Computed values

* Ta7Nb2Pd in No. 2: r²SCAN L* 81, a* value 3, CIELAB yellow-blue coordinate b* 6, CIELAB chroma C* 7
* ZrAuGaSn in Pmmm: r²SCAN L* 79, a* value -2, CIELAB yellow-blue coordinate b* -3, CIELAB chroma C* 3